Calculated properties

Task: estimate the scalar-relativistic MP2 result for the Ga + Sr system (two neutral atoms in free space) (head-on approach along the lowest potential curve found, at the stated c.m. energy) (remark: not checked against measurements).
Answer: minimum internuclear distance at a collision energy of 1000 eV 0.610 Å and minimum internuclear distance at a collision energy of 3000 eV 0.4258 Å

Q: What does r²SCAN+rVV10 on r²SCAN geometries give for interstitial Ca in a-C:H (36 at.% H) (defect charge 0, energetically preferred site of each cell, arithmetic mean over cells) (remark: not checked against measurements; the glass is a bond-switching model; the glass settled further in some cells; charge or spin leaves the guest in some cells; an electronic state is unsure)?
A: The formation energy with μ_Ca = E(bulk Ca) is 0.39 eV and the solution energy relative to a free Ca atom is -1.85 eV.

Q: What does RPBE//r²SCAN+rVV10 give for the reaction Ge-H* + ZnEt2 → Ge-ZnEt* + C2H6 (ligand exchange on a hydrogen-ended surface) on Ge(100)-(2×1)-H with singly H-terminated dimer atoms (1.28 nm² surface cell) (remark: not checked against measurements)?
A: The E_ads of the unreacted molecule (negative = bound) is 0.47 eV, the reaction energy after desorption of the gaseous product, relative to the separated reactants is -1.06 eV, the reaction energy ΔE, separated reactants → adsorbed products (before desorption) is -0.82 eV and the desorption energy of the gaseous product is -0.24 eV.

Q: What does r²SCAN+rVV10 give for CaTiO₃ perovskite (film orientation: (001), biaxial strain: -3%, SG: Pm, axes: pseudocubic, a ≤ b) (remark: not checked against measurements; the cell is polar, so this may be a frozen ferroelectric's response)?
A: The P_ion (formal charges) is 19.7 μC cm⁻².

Task: estimate the r²SCAN result for polar orthorhombic (Pca21) ZrO₂ (coherently strained (011) film, +1% biaxial, single ferroelectric domain, 1-axis long, 3-axis parallel to the fluorite-referenced polarization) (remark: not checked against measurements).
Answer: e33 -1.59 C/m², e31 -2.55 C/m², e32 -2.11 C/m², e15 -0.44 C/m² and e24 0.69 C/m²

Task: estimate the harmonic transition-state theory on rev-vdW-DF2 result for the reaction Al(N(CH3)2)3* + TiCpCl3* → Al(N(CH3)2)3Cl* + TiCpCl2* on Al-terminated Al3Ti(110) (remark: this method missed its lab check on barriers).
Answer: log10 k_fwd (s⁻¹ per site, unit coverages) at 200 °C 1.3, log10 k_fwd (s⁻¹ per site, unit coverages) at 300 °C 3.0, log10 k_fwd (s⁻¹ per site, unit coverages) at 400 °C 4.2 and log10 of the reverse rate constant in s⁻¹ at 300 °C, per site at unit coverages -0.9

Q: What does r²SCAN+rVV10 give for the reaction Si-O + NH3 → Si-NH2 + H-O of one molecule with one Si-O bond in a-SiO₂ (normal density, bond-switching model) (transition state for one 1.63 Å Si–O bond chosen for a low TS energy, attacked Si bonded to 4 O, leaving O bonded to 2 Si with a bond angle of 133°) (remark: the glass is a bond-switching model)?
A: The Bader charge on Si at the site of attack is 3.22 e, the AIM charge on the departing oxygen atom is -1.53 e, the QTAIM charge of the molecule's N atom is -1.54 e and the Bader charge on the transferred H atom is 0.58 e.

Q: What does DD-RSH-CAM give for Asᵢ in ferroelectric lithium niobate (remark: a lower state may be missing; the guest may have taken a host atom's site; this method missed its lab check)?
A: The ε(+2/+3) − Ev is 4.99 eV, the Ec − ε(+2/+3) is 1.31 eV, the ε(-1/+2) − Ev is 5.06 eV and the Ec − ε(-1/+2) is 1.24 eV.